Calculated properties

r2SCAN+rVV10 predicts that K3Ir4Ge4 [I-43m] has a volumetric mass density of 8.63 g/cm^3, an energy above the lowest-energy combination of other phases of 114 meV/atom, a cohesion energy of 4.72 eV atom⁻¹ and a total density of states (TDOS) at E$_F$ of 0.59 per eV per atom.